Computed values

Crystal	Case	Theory	Result
gaseous SiEtF2	name: ethyldifluorosilicon	ωB97M-V without VV10//ωB97X-D3(BJ)	permanent dipole moment 2.27 D
sinoite (disilicon dinitride oxide)	oxygen divacancy (V_{O}–V_{O}), charge -1, spin 1/2, about Cs symmetry, nucleus: Si with 3 N at 1.76 to 1.80 Å and 1 Si at 2.44 Å, 2.85 Å from the atom with the most spin, mean of 2 alike	PBEsol on HSE06 geometries	Voronoi spin population of the atom 0.147 electrons